DFT results

According to r2SCAN+U, Fe1 In1 Ir1 O6 (space group P3̄1c) has an electron DOS effective mass of 1.2 m_e, an effective density of states for electrons at T = 300 K of 3.3e+19 cm⁻³, an energy difference from the first conduction band to the next with the same spin of 0.17 eV, an effective hole mass of 3.2 m_e, a valence-band density-of-states effective mass of 4.6 m_e and a 300 K effective density of valence-band states NV of 2.5e+20 cm⁻³.
According to r2SCAN+rVV10, Tl3Bi3US8 (space group R-3m) has an electron DOS effective mass of 0.23 m_e, an effective density of states for electrons at T = 300 K of 2.8e+18 cm⁻³, an energy difference from the first conduction band to the next with the same spin of 0.36 eV, an effective hole mass of 42 m_e, a valence-band density-of-states effective mass of 13 m_e and a 300 K effective density of valence-band states NV of 1.2e+21 cm⁻³.
At the r2SCAN+rVV10 level, Ag2 Hf1 Te4 Tl2 (space group C2/m) shows an electron DOS effective mass of 0.49 m_e, an effective density of states for electrons at T = 300 K of 8.6e+18 cm⁻³, an E_CB2 − E_CB1 of 0.98 eV, an effective hole mass of 0.61 m_e, a valence-band density-of-states effective mass of 1.0 m_e and a 300 K effective density of valence-band states NV of 2.6e+19 cm⁻³.
At the r2SCAN+rVV10 level, Ca1 Mg2 Sb2 (space group P3̄m1) shows an electron DOS effective mass of 1.1 m_e, an effective density of states for electrons at T = 300 K of 2.9e+19 cm⁻³, an E_CB2 − E_CB1 of 1.10 eV, an effective hole mass of 0.33 m_e, a valence-band density-of-states effective mass of 0.41 m_e and a 300 K effective density of valence-band states NV of 6.6e+18 cm⁻³.
At the DFT-r2SCAN level, Gd1 S6 Y3 (space group P2₁/m) shows an electron DOS effective mass of 0.60 m_e, an effective density of states for electrons at T = 300 K of 1.2e+19 cm⁻³, an energy difference from the first conduction band to the next with the same spin of 0.53 eV, a separation between Ec↑ and Ec↓ of 0.18 eV, an effective hole mass of 0.78 m_e and a valence-band density-of-states effective mass of 1.1 m_e.
According to DFT-r2SCAN, Ge1 O4 Sr2 (space group Ama2) has an electron DOS effective mass of 0.41 m_e, an effective density of states for electrons at T = 300 K of 6.6e+18 cm⁻³, an E_CB2 − E_CB1 of 1.75 eV, an effective hole mass of 1.4 m_e, a valence-band density-of-states effective mass of 1.9 m_e and a 300 K effective density of valence-band states NV of 6.8e+19 cm⁻³.
At the r2SCAN+rVV10 level, C5H9N3O2 (space group P21/c) shows an electron DOS effective mass of 3.5 m_e, an effective density of states for electrons at T = 300 K of 1.6e+20 cm⁻³, an E_CB2 − E_CB1 of 0.00 eV, an effective hole mass of 44 m_e, a valence-band density-of-states effective mass of 26 m_e and a 300 K effective density of valence-band states NV of 3.3e+21 cm⁻³.
At the DFT-r2SCAN level, Na2 Np1 Rh1 Se4 (space group P2/m) shows an electron DOS effective mass of 1.1 m_e, an effective density of states for electrons at T = 300 K of 2.9e+19 cm⁻³, an energy difference from the first conduction band to the next with the same spin of 0.01 eV, an effective hole mass of 3.2 m_e, a valence-band density-of-states effective mass of 5.4 m_e and a 300 K effective density of valence-band states NV of 3.1e+20 cm⁻³.
At the DFT-r2SCAN level, double perovskite Ba₂HoSbO₆ shows an electron DOS effective mass of 0.40 m_e, an effective density of states for electrons at T = 300 K of 6.3e+18 cm⁻³, an E_CB2 − E_CB1 of 0.63 eV, an effective hole mass of 2.2 m_e, a valence-band density-of-states effective mass of 7.2 m_e and a 300 K effective density of valence-band states NV of 4.9e+20 cm⁻³.
According to DFT-r2SCAN, Al2 Mg1 O4 (space group Cm) has an electron DOS effective mass of 0.42 m_e, an effective density of states for electrons at T = 300 K of 6.9e+18 cm⁻³, an E_CB2 − E_CB1 of 0.44 eV, an effective hole mass of 5.8 m_e, a valence-band density-of-states effective mass of 5.9 m_e and a 300 K effective density of valence-band states NV of 3.6e+20 cm⁻³.
At the r2SCAN+rVV10 level, B1 Br1 F4 Pb1 (space group C2/m) shows an electron DOS effective mass of 1.6 m_e, an effective density of states for electrons at T = 300 K of 5.3e+19 cm⁻³, an E_CB2 − E_CB1 of 0.62 eV, an effective hole mass of 1.6 m_e, a valence-band density-of-states effective mass of 9.5 m_e and a 300 K effective density of valence-band states NV of 7.4e+20 cm⁻³.
According to r2SCAN+rVV10, Gd1 In1 Se1 Te1 (space group R3m) has an electron DOS effective mass of 2.8 m_e, an effective density of states for electrons at T = 300 K of 1.2e+20 cm⁻³, an energy difference from the first conduction band to the next with the same spin of 0.07 eV, an effective hole mass of 0.26 m_e, a valence-band density-of-states effective mass of 0.27 m_e and a 300 K effective density of valence-band states NV of 3.6e+18 cm⁻³.
At the r2SCAN+rVV10 level, Mn1 Rb6 S4 (space group P6₃mc) shows an electron DOS effective mass of 0.47 m_e, an effective density of states for electrons at T = 300 K of 8.1e+18 cm⁻³, an energy difference from the first conduction band to the next with the same spin of 0.25 eV, an effective hole mass of 12 m_e, a valence-band density-of-states effective mass of 7.5 m_e and a 300 K effective density of valence-band states NV of 5.1e+20 cm⁻³.
According to r2SCAN+U, Li4MnTaO6 (space group C2) has an electron DOS effective mass of 2.4 m_e, an effective density of states for electrons at T = 300 K of 9.2e+19 cm⁻³, an energy difference from the first conduction band to the next with the same spin of 2.15 eV, a separation between Ec↑ and Ec↓ of 1.24 eV, an effective hole mass of 2.7 m_e and a valence-band density-of-states effective mass of 1.9 m_e.
At the DFT-r2SCAN level, K2 Na1 Np1 O5 (space group Immm) shows an electron DOS effective mass of 36 m_e, an effective density of states for electrons at T = 300 K of 5.5e+21 cm⁻³, an E_CB2 − E_CB1 of 0.62 eV, an effective hole mass of 3.6 m_e, a valence-band density-of-states effective mass of 6.1 m_e and a 300 K effective density of valence-band states NV of 3.8e+20 cm⁻³.
At the r2SCAN+rVV10 level, Cl8 Hg3 Mg1 (space group R3̄m) shows an electron DOS effective mass of 0.39 m_e, an effective density of states for electrons at T = 300 K of 6.1e+18 cm⁻³, an E_CB2 − E_CB1 of 0.45 eV, an effective hole mass of 2.3 m_e, a valence-band density-of-states effective mass of 5.5 m_e and a 300 K effective density of valence-band states NV of 3.3e+20 cm⁻³.
According to DFT-r2SCAN, CaAgScSe3 (space group Cmcm) has an electron DOS effective mass of 1.0 m_e, an effective density of states for electrons at T = 300 K of 2.6e+19 cm⁻³, an E_CB2 − E_CB1 of 0.03 eV, an effective hole mass of 0.72 m_e, a valence-band density-of-states effective mass of 1.1 m_e and a 300 K effective density of valence-band states NV of 2.7e+19 cm⁻³.
At the DFT-r2SCAN level, CuZrF6 (space group I4/mmm) shows an electron DOS effective mass of 3.1 m_e, an effective density of states for electrons at T = 300 K of 1.3e+20 cm⁻³, an energy difference from the first conduction band to the next with the same spin of 3.68 eV, a separation between Ec↑ and Ec↓ of 3.76 eV, an effective hole mass of 2.7 m_e and a valence-band density-of-states effective mass of 6.1 m_e.
At the r2SCAN+rVV10 level, Ca3 Na2 Pa1 Se6 (space group C2/m) shows an electron DOS effective mass of 3.6 m_e, an effective density of states for electrons at T = 300 K of 1.7e+20 cm⁻³, an energy difference from the first conduction band to the next with the same spin of 0.03 eV, a separation between Ec↑ and Ec↓ of 0.16 eV, a valence-band density-of-states effective mass of 17 m_e and a 300 K effective density of valence-band states NV of 1.7e+21 cm⁻³.
At the DFT-r2SCAN level, La2 N2 S1 (space group C2/c) shows an electron DOS effective mass of 0.61 m_e, an effective density of states for electrons at T = 300 K of 1.2e+19 cm⁻³, an E_CB2 − E_CB1 of 0.54 eV, an effective hole mass of 0.74 m_e, a valence-band density-of-states effective mass of 2.6 m_e and a 300 K effective density of valence-band states NV of 1e+20 cm⁻³.
According to DFT-r2SCAN, CuRhSiS4 (space group Imma) has an electron DOS effective mass of 1.3 m_e, an effective density of states for electrons at T = 300 K of 3.7e+19 cm⁻³, an E_CB2 − E_CB1 of 0.00 eV, an effective hole mass of 1.2 m_e, a valence-band density-of-states effective mass of 1.8 m_e and a 300 K effective density of valence-band states NV of 6e+19 cm⁻³.
At the r2SCAN+rVV10 level, Ce1 Cl1 N1 (space group R3̄m) shows an electron DOS effective mass of 21 m_e, an effective density of states for electrons at T = 300 K of 2.4e+21 cm⁻³, an E_CB2 − E_CB1 of 0.07 eV, an effective hole mass of 1.5 m_e, a valence-band density-of-states effective mass of 4.4 m_e and a 300 K effective density of valence-band states NV of 2.3e+20 cm⁻³.
At the DFT-r2SCAN level, Ga2 K1 O6 V1 (space group C2/c) shows an electron DOS effective mass of 2.4 m_e, an effective density of states for electrons at T = 300 K of 9.4e+19 cm⁻³, an E_CB2 − E_CB1 of 0.11 eV, an effective hole mass of 19 m_e, a valence-band density-of-states effective mass of 17 m_e and a 300 K effective density of valence-band states NV of 1.8e+21 cm⁻³.
According to DFT-r2SCAN, Ce1 Li4 S8 Y3 (space group R3̄m) has an electron DOS effective mass of 0.68 m_e, an effective density of states for electrons at T = 300 K of 1.4e+19 cm⁻³, an energy difference from the first conduction band to the next with the same spin of 0.00 eV, a separation between Ec↑ and Ec↓ of 0.05 eV, a valence-band density-of-states effective mass of 18 m_e and a 300 K effective density of valence-band states NV of 2e+21 cm⁻³.